DFT results

## trigonal Al2GaN3 [P3m1, #156], +1% equibiaxial strain in (0001)
DFT (PBEsol) results
effective mass of electrons: 0.27 m_e

## ZnGaAlO4 [R3m]
DFT-LDA results
effective mass of electrons: 0.28 m_e

## hexagonal AlInMg2O5 [P63/mmc, #194]
DFT (PBEsol) results
effective mass of electrons: 0.32 m_e

## rhombohedral InN7Sc6 [R-3m, #166], ε_[11-20] = +1.5%, uniaxial
DFT (PBE) results
remark: doubtful: the gap is so narrow that the bands may be inverted
effective mass of electrons: 0.35 m_e

## ordered MoSe0.5S1.5, free-standing 2D crystal, uniaxial strain ε_xx = +1.6%, x ∥ shortest lattice vector
r2SCAN meta-GGA results
effective mass of electrons: 0.46 m_e

## LaScBr4Cl2 [Pm], +1.5% uniaxial strain along [001]
SCAN results
effective mass of electrons: 1.96 m_e

## monoclinic O5TaV [P2/m, #10]
GLLB-SC results
remark: doubtful
effective mass of electrons: 1.94 m_e

## orthorhombic O6PbSrZr2 [Pmm2, #25], -0.8% equibiaxial strain in (010)
DFT-LDA results
remark: doubtful
effective mass of electrons: 1.28 m_e